ordered HfGe0.5Si1.5N4 [Cm] / DFT-PBEsol (remark: doubtful) / hole mass (harmonic mean over directions): 0.836 m_e
CsKH2F4 [I422] / PBE+D3 (remark: doubtful) / hole mass (harmonic mean over directions): 3.485 m_e
Tl4O3 [P21/m], sheet, 1 layer / DFT (LDA) (remark: doubtful) / hole mass (harmonic mean over directions): 0.385 m_e
Sn3MgO4 [I4mm], sheet, 1-layer / PBEsol+D3 / hole mass (harmonic mean over directions): 2.874 m_e